First-principles data

Within r²SCAN, Zn₃InGaO₆ [#160] is found to have a r2SCAN electronic dielectric constant of 4.13. Within r²SCAN, Ba4TiO6 [R-3c] is found to have a highest principal lattice thermal conductivity (LTC) at room temperature from an r2SCAN phonon BTE calculation of 2.39 W m⁻¹ K⁻¹. BaHo₂PdO₅ [#127] was studied in PBEsol, with HSE06's band energies, where its μ(m*_DOS/m_0)^(3/2) for electrons equals 32 cm2/V·s and its electron mobility along [001] (tetragonal) or [0001] (trigonal or hexagonal) equals 3 cm2/V·s. Within r2SCAN+rVV10, Y₆FeSb₂ [#189] is found to have a K_0 of 63 GPa. Within r²SCAN, NbSi [Cmcm] is found to have a K_0 of 196 GPa. Zr₃Rh₅ [#63] was studied in r²SCAN, where its intermediate principal plasma energy normalized to the largest equals 0.93, its planar-surface α_s equals 42 %, its visible light transmission (VLT) at 200 nm film thickness equals 0.00 %, its −ε′/ε″ (555 nm) equals 0.00, its spectral reflectance at 555 nm equals 52 % and its absolute reflectance anisotropy between polarizations at 555 nm equals 1 points. Within r2SCAN+rVV10, the In₅Te₃(001) surface [#63] (remark: perhaps lowered by a distortion) is found to have a surface formation energy of 0.35 J/m^2. Y₆IrSe₅ [#12] was studied in r2SCAN+rVV10, where its K_0 equals 68 GPa.